Calculated properties

When tetragonal dibarium ferrite (Ba$_2$Fe$_2$O$_5$) (P4/mmm) is calculated with r2SCAN+U, the crystallographic density D$_x$ is 6.00 g/cm³. We ran r2SCAN meta-GGA on rhombohedral AgCo$_3$CrSe$_5$ (silver cobalt chromium selenide) (R3m) and found that its crystallographic density D$_x$ is 5.71 g/cm³ and its E$_{coh}$ per atom is 3.71 eV atom⁻¹. We ran r2SCAN meta-GGA on Li3N (R-3m) and found that its crystallographic density D$_x$ is 1.62 g/cm³ and its E$_{coh}$ per atom is 2.69 eV atom⁻¹. In the lab, Li3N (P6/mmm) shows a density of 1.3 g/cm³. When V2FeBeP2 (P-4m2) is calculated with r2SCAN+rVV10, the crystallographic density D$_x$ is 5.80 g/cm³, the formation energy ΔE$_{cp}$ relative to the most competing phases is 34 meV per atom, the E$_{coh}$ per atom is 4.97 eV atom⁻¹ and the total DOS at the Fermi energy is 0.40 per eV per atom. When hexagonal Mg$_3$B$_2$ (magnesium boride) (P6$_3$/mmc) is calculated with r2SCAN meta-GGA, the crystallographic density D$_x$ is 2.16 g/cm³, the E$_{coh}$ per atom is 3.59 eV atom⁻¹ and the total DOS at the Fermi energy is 0.21 per eV per atom. We ran r2SCAN meta-GGA on tetragonal ordered Rb$_{0.2}$Li$_{0.8}$Br (I$\bar{4}$) and found that its crystallographic density D$_x$ is 2.94 g/cm³ and its E$_{coh}$ per atom is 3.12 eV atom⁻¹. When tetragonal ScTa$_2$Co$_5$B$_2$ (scandium tantalum cobalt boride) (P4/mbm) is calculated with r2SCAN meta-GGA, the crystallographic density D$_x$ is 10.40 g/cm³, the formation energy ΔE$_{cp}$ relative to the most competing phases is 95 meV per atom and the E$_{coh}$ per atom is 5.95 eV atom⁻¹. When K2Co3O6 (P1) is calculated with r2SCAN+U+rVV10, the crystallographic density D$_x$ is 3.97 g/cm³. When orthorhombic ZnNi$_2$O$_4$ (zinc nickel oxide) (Imma) is calculated with r2SCAN+U, the crystallographic density D$_x$ is 5.76 g/cm³ and the formation energy ΔE$_{cp}$ relative to the most competing phases is 65 meV per atom. We ran r2SCAN+U on tetragonal ZnMnO$_2$ (zinc manganese oxide) (I$\bar{4}$2d) and found that its crystallographic density D$_x$ is 5.05 g/cm³ and its formation energy ΔE$_{cp}$ relative to the most competing phases is 15 meV per atom. We ran r2SCAN+rVV10 on monoclinic GeNa$_2$Se$_4$Th (P2/m) and found that its crystallographic density D$_x$ is 5.38 g/cm³, its formation energy ΔE$_{cp}$ relative to the most competing phases is 56 meV per atom and its E$_{coh}$ per atom is 4.27 eV atom⁻¹. We ran DFT (PBE) on hexagonal TiW$_2$B$_6$ (titanium tungsten boride) (P6$_3$/mmc) and found that its crystallographic density D$_x$ is 10.19 g/cm³, its formation energy ΔE$_{cp}$ relative to the most competing phases is 125 meV per atom, its E$_{coh}$ per atom is 7.07 eV atom⁻¹ and its total DOS at the Fermi energy is 0.38 per eV per atom. We ran r2SCAN+U on monoclinic CrGeO$_5$Y (C2/c) and found that its crystallographic density D$_x$ is 5.20 g/cm³. We ran r2SCAN meta-GGA on hexagonal NiWN$_2$ (nickel tungsten nitride) (P6$_3$/mmc) and found that its crystallographic density D$_x$ is 11.79 g/cm³, its formation energy ΔE$_{cp}$ relative to the most competing phases is 30 meV per atom and its E$_{coh}$ per atom is 5.87 eV atom⁻¹. When monoclinic Cr$_8$O$_{25}$Tl$_4$ (Cm) is calculated with r2SCAN+U, the crystallographic density D$_x$ is 4.66 g/cm³ and the formation energy ΔE$_{cp}$ relative to the most competing phases is 43 meV per atom. When orthorhombic MnPt$_3$O$_6$ (manganese platinum oxide) (Cmmm) is calculated with DFT (PBEsol), the crystallographic density D$_x$ is 10.87 g/cm³. When orthorhombic intermetallic ScNiAl (Cmcm) is calculated with r2SCAN meta-GGA, the crystallographic density D$_x$ is 4.70 g/cm³, the formation energy ΔE$_{cp}$ relative to the most competing phases is 8 meV per atom, the E$_{coh}$ per atom is 4.72 eV atom⁻¹ and the total DOS at the Fermi energy is 0.57 per eV per atom. When orthorhombic TlYI$_4$ (thallium yttrium iodide) (Pbcn) is calculated with r2SCAN meta-GGA, the crystallographic density D$_x$ is 4.65 g/cm³, the formation energy ΔE$_{cp}$ relative to the most competing phases is 19 meV per atom and the E$_{coh}$ per atom is 3.21 eV atom⁻¹. We ran rev-vdW-DF2 on tetragonal FSbSe$_2$Sr (P4/nmm) and found that its crystallographic density D$_x$ is 5.30 g/cm³, its formation energy ΔE$_{cp}$ relative to the most competing phases is 2 meV per atom and its total DOS at the Fermi energy is 0.01 per eV per atom. We ran DFT (PBE) on cubic Ce$_3$Co$_3$As$_4$ (cerium cobalt arsenide) (I$\bar{4}$3d) and found that its crystallographic density D$_x$ is 8.06 g/cm³, its formation energy ΔE$_{cp}$ relative to the most competing phases is 113 meV per atom, its E$_{coh}$ per atom is 4.85 eV atom⁻¹ and its total DOS at the Fermi energy is 1.73 per eV per atom. We ran r2SCAN meta-GGA on orthorhombic RbCuNpS$_3$ (rubidium copper neptunium sulfide) (Cmcm) and found that its crystallographic density D$_x$ is 5.33 g/cm³, its formation energy ΔE$_{cp}$ relative to the most competing phases is -117 meV per atom and its E$_{coh}$ per atom is 4.53 eV atom⁻¹. When VRuAs (Pnma) is calculated with DFT (PBE), the crystallographic density D$_x$ is 8.60 g/cm³, the formation energy ΔE$_{cp}$ relative to the most competing phases is 43 meV per atom, the E$_{coh}$ per atom is 5.35 eV atom⁻¹ and the total DOS at the Fermi energy is 0.67 per eV per atom. We ran r2SCAN meta-GGA on CeCo₂Ni₂Si (Cccm) and found that its crystallographic density D$_x$ is 8.22 g/cm³, its formation energy ΔE$_{cp}$ relative to the most competing phases is 57 meV per atom, its E$_{coh}$ per atom is 4.95 eV atom⁻¹ and its total DOS at the Fermi energy is 0.78 per eV per atom. We ran r2SCAN meta-GGA on rhombohedral barium titanium oxide and found that its crystallographic density D$_x$ is 5.94 g/cm³, its formation energy ΔE$_{cp}$ relative to the most competing phases is -40 meV per atom and its E$_{coh}$ per atom is 6.44 eV atom⁻¹. In experiments on BaTiO3 (phase not stated), the density is 5.9 g/cm³ (described as isotropic). We ran r2SCAN meta-GGA on orthorhombic LiCuMn$_3$Se$_4$ (lithium copper manganese selenide) (Pccm) and found that its crystallographic density D$_x$ is 4.48 g/cm³, its formation energy ΔE$_{cp}$ relative to the most competing phases is 40 meV per atom and its E$_{coh}$ per atom is 3.66 eV atom⁻¹. When Rb2Tl2In (I4/mmm) is calculated with r2SCAN+rVV10, the crystallographic density D$_x$ is 5.86 g/cm³, the formation energy ΔE$_{cp}$ relative to the most competing phases is 71 meV per atom, the E$_{coh}$ per atom is 1.93 eV atom⁻¹ and the total DOS at the Fermi energy is 0.20 per eV per atom. We ran DFT (PBE) on LuHTe (P-6m2) and found that its crystallographic density D$_x$ is 9.11 g/cm³, its formation energy ΔE$_{cp}$ relative to the most competing phases is -36 meV per atom and its E$_{coh}$ per atom is 3.97 eV atom⁻¹. When elpasolite ScNaCs₂F₆ (Fm3̄m) is calculated with r2SCAN meta-GGA, the crystallographic density D$_x$ is 4.34 g/cm³ and the formation energy ΔE$_{cp}$ relative to the most competing phases is -48 meV per atom. When triclinic Li$_3$Cr$_2$O$_5$ (lithium chromium oxide) (P1) is calculated with r2SCAN+U, the crystallographic density D$_x$ is 4.04 g/cm³. We ran DFT (PBE) on monoclinic calcium bromide iodide (CaIBr) (P2$_1$/c) and found that its crystallographic density D$_x$ is 3.15 g/cm³, its formation energy ΔE$_{cp}$ relative to the most competing phases is 0 meV per atom and its E$_{coh}$ per atom is 3.39 eV atom⁻¹. When tetragonal FLi$_4$O$_4$P (I$\bar{4}$) is calculated with r2SCAN meta-GGA, the crystallographic density D$_x$ is 2.45 g/cm³, the formation energy ΔE$_{cp}$ relative to the most competing phases is 21 meV per atom and the E$_{coh}$ per atom is 4.88 eV atom⁻¹. We ran r2SCAN+rVV10 on orthorhombic KInP$_2$ (potassium indium phosphide) (C222$_1$) and found that its crystallographic density D$_x$ is 3.27 g/cm³, its formation energy ΔE$_{cp}$ relative to the most competing phases is 44 meV per atom and its E$_{coh}$ per atom is 3.10 eV atom⁻¹.